PBEsol ΔSCF on r²SCAN+rVV10 geometries gives a surface Mo atom (bonded to O and 10 Mo, and to N of the adsorbate; 1.0 Å below the adsorbate-free surface's top heavy atom) beside intact adsorbed Ti(NMe2)4 on Mo(110), with half a layer of O in threefold hollows (2×1) (coverage 0.89 per nm²) (remark: its lab check passed, but had no case like this; at best metastable, as a reacted form is lower) a core-level Mo 3d5/2 binding energy (from the Fermi level, calibrated to one measured line) of 228.16 eV and a core-level Mo 3d5/2 binding-energy shift (relative to the substrate's own line) of 0.26 eV.